- W(N3)6 in P-3, no. 147: HSE06+D3 calculated minimum direct band gap 2.85 eV, calculated band-gap energy (incl. SOC) 2.78 eV, calculated density 2.52 g/cm^3, energy relative to competing phases 772 meV per atom
- Sr2MnFe3As4 in P42/mcm, no. 132: DFT-r2SCAN energy relative to competing phases 33 meV per atom, DOS(E_F) 0.10 per eV per atom